DFT results

RhAl3 (space group Cmcm) by PET-OMAD-S (machine-learned potential) => G_Hill 52.11 GPa, Hill Young's modulus EH 137.8 GPa, Hill-averaged Poisson ratio 0.322, longitudinal acoustic velocity (polycrystalline average) 6.114 km/s, vt (polycrystal) 3.134 km/s, Debye temperature from elastic wave velocities 429.7 K
intermetallic BaYPt2 (space group P4/mmm, #123) by HSE06 => calculated band gap 0.0 eV
BeGeAs2 (space group I-42d, #122) by PET-OMat-S+D3(BJ) (machine-learned potential) => atomic volume 20 A^3/atom
Cd3HgSe2STe (space group Cm) by r2SCAN => lowest ω_opt(Γ) (< 0 if imaginary) 18.91 1/cm
HfSnS4 (hafnium tin sulfide) (space group C2/c, #15) by rVV10 => hole effective mass mh* harmonically averaged over directions 0.582 m_e, G_Hill 19.89 GPa, Hill Young's modulus EH 50.33 GPa, Hill-averaged Poisson ratio 0.265
Ga5AlN2P4 (space group P3m1, #156), at the lattice parameters of Ga5AlN2As4 by HSE06 => calculated band gap 0.0 eV
Ca2MgTe3 (calcium magnesium telluride) (space group P-3m1, #164) by LDA => E_form -1.5 eV per atom
Al5As2Sb3 (space group R-3m, #166), -1% (11-20) biaxial strain by PBEsol => calculated band gap 0.0 eV
Bi2InTe2Se2Cl (space group Cm, #8) by MS-PBEl (remark: doubtful: it includes the strain energy of another functional's geometry) => alloy formation enthalpy from the C2/m parent compounds Bi2InSe4Cl and Bi2InTe4Cl 19.08 meV/atom
K2Mg2AsSb (space group P4mm) by r2SCAN (remark: doubtful) => phonon thermal conductivity along the c-axis at 300 K 1.211 W/mK
RbHgScF6 (space group P312) by LDA => atomic volume 18 A^3/atom
CaSc2O4 (space group P21/m) by r2SCAN => avg. NN distance at the Sc site (6 neighbors) 2.108 angstrom